DFT results

We ran rev-vdW-DF2//r²SCAN+rVV10 on the reaction [C4H9S]* + Hf(OtBu)4 → OtBu* + [C4H9S]Hf(OtBu)3 (Hf(OtBu)4 = tetrakis(tert-butoxo)hafnium) at a full inhibitor layer of butanethiol (bound by BuSH → C4H9S* + ½ H2; 6.1 per nm²), less one molecule per cell, on clean tungsten (110) surface (1.48 nm² cell) (remark: not checked against measurements; from a constrained structure, not a true saddle; the reference layer relaxed to a lower form) and found that its TS energy relative to separated reactants is 8.25 eV and its activation energy Ea referenced to the adsorbed state is 9.12 eV.

We ran r²SCAN+rVV10 on the reaction Ru(acac)3 → Ru(acac)2* + acac* (Ru(acac)3 = tris(acetylacetonato)ruthenium) on clean ruthenium (0001) surface (1.57 nm² cell) (remark: this method missed its lab check on barriers; a higher saddle may lie on the way) and found that its TS energy relative to separated reactants is -4.00 eV.

When the reaction HfCl4 → HfCl3* + Cl* at a full inhibitor layer of butyltrihydroxysilane (bound by Si(nBu)(OH)3 + OH* → SiC4H11O3* + H2O; 4.2 per nm²), less one molecule per cell, on amorphous HfO₂ with 6.7 OH/nm² (1.19 nm² cell) is calculated with ωB97M-V//r²SCAN+rVV10 (remark: not checked against measurements; one patch of a glass that a learned potential made; the inhibitors move aside, over an unknown barrier; the reference layer relaxed to a lower form; the top may be a constrained point on the way into the layer), the TS energy relative to separated reactants is -1.13 eV and the ΔE‡ shift of the TS level by the inhibitor (inhibited − uninhibited, best site on each) is 1.42 eV.

When the reaction Ru(chd)(CO)3 → C9H7O3Ru* + H* (by C-H scission, on the surface's metal atoms; Ru(chd)(CO)3 = tricarbonyl(1,3-cyclohexadiene)ruthenium) at a full inhibitor layer of ethanol (bound by EtOH → C2H5O* + ½ H2; 6.7 per nm²) on bare TiN(100) (1.78 nm² cell) is calculated with optB88-vdW//r²SCAN+rVV10 (remark: not checked against measurements; from a constrained structure, not a true saddle), the TS energy relative to separated reactants is 3.12 eV and the ΔE‡ shift of the TS level by the inhibitor (inhibited − uninhibited, best site on each) is 3.28 eV.